Computed values

Formula  Symmetry  Functional  Result
La2NiPt6Ge  No. 12  r2SCAN meta-GGA  electrons per atom (filled shells, La 5d) 1.9; band centre from the Fermi level (filled shells, La 5d) -3.04 eV; electrons per atom (filled shells, La 4f) 0.2; band centre from the Fermi level (filled shells, La 4f) -2.19 eV; electrons per atom (filled shells, Ni 3d) 8.8; band centre from the Fermi level (filled shells, Ni 3d) -1.50 eV
GeSiON2  No. 8  r2SCAN meta-GGA  electrons per atom (filled shells, Ge 4s) 0.7; band centre from the valence band top (filled shells, Ge 4s) -9.40 eV; electrons per atom (filled shells, Ge 4p) 1.1; band centre from the valence band top (filled shells, Ge 4p) -4.50 eV; electrons per atom (filled shells, Si 3p) 1.0; band centre from the valence band top (filled shells, Si 3p) -4.96 eV
Ca2MnRh4Ge3  P-4m2  r2SCAN meta-GGA  electrons per atom (filled shells, Ge 4p) 3.0; band centre from the Fermi level (filled shells, Ge 4p) -3.62 eV
Pb4Cu(SO4)2(OH)6  No. 2  r2SCAN+U  electrons per atom (filled shells, Pb 6s) 1.9; band centre from the valence band top (filled shells, Pb 6s) -5.05 eV; electrons per atom (filled shells, Pb 6p) 0.9; band centre from the valence band top (filled shells, Pb 6p) -3.03 eV; electrons per atom (filled shells, Cu 3d) 9.2; band centre from the valence band top (filled shells, Cu 3d) -2.95 eV